Calculated properties

We ran HSE06 on an N vacancy near the interface of Si3N4 on Si(001) (2.1 Å into the amorphous Si3N4 from interface 1, total charge +2, reaction: H in the N vacancy → the vacancy + H on a nearby anion) (remark: one path at one site in one model; more than one step, with one saddle converged; not checked against measurements) and found that its forward barrier is 1.78 eV. We ran RPBE on near-interface regular Al–O bond, a-Al₂O₃ on a-InGaZn₄O₇ (2.9 Å into the amorphous Al2O3 from interface 1, total charge 0, reaction: Al-O + H2 → Al-H + H-O) (remark: one path at one site in one model; the reactants have a lower arrangement; not checked against measurements) and found that its forward barrier is 0.29 eV and its reaction energy (final less initial state) is 0.15 eV.